Simulation summary

Calculations on KAu in Cmcm with DFT (PBE) yield a total magnetic moment per atom of 0.00 Bohr magnetons per atom.
With r2SCAN meta-GGA, we obtain for CeMg2Si2 in P4/mmm a total magnetic moment per atom of 0.20 Bohr magnetons per atom.
With DFT (PBEsol), we obtain for NpSi2 in I41/amd a total magnetic moment per atom of 0.00 Bohr magnetons per atom.
With r2SCAN meta-GGA, we obtain for PmYO3 in Cm (remark: 4f moments left out) a total magnetic moment per atom of 0.00 Bohr magnetons per atom.
With r2SCAN meta-GGA, we obtain for TlOs3O9 in P6mm a total magnetic moment per atom of 0.00 Bohr magnetons per atom.
With DFT (PBE), we obtain for Pb2S4O6(SO4) in C2 a total magnetic moment per atom of 0.00 Bohr magnetons per atom.
Calculations on HfAl4C4 in P-3m1 with r2SCAN meta-GGA yield a total magnetic moment per atom of 0.00 Bohr magnetons per atom.
With r2SCAN+D4, we obtain for alpha-MoO3 a total magnetic moment per atom of 0.00 Bohr magnetons per atom.